Calculated properties

Calculations on the perovskite polymorph of NaTaO$_3$ (film orientation (111), biaxial strain 0%, space group Pnma (No. 62)) with DFT (PBEsol) (remark: not checked against measurements; functionals give different space groups) yield a strain energy relative to the stress-free cell of 0.9 meV per formula unit and a mean in-plane stress (positive if tensile) of -0.5 GPa.